Calculations on beryllium sulfide (BeS) (P4₂/mnm) with RS-DDH yield a calculated energy gap of 4.64 eV. In experiments on BeS (F-43m), the band gap is 5.5 eV.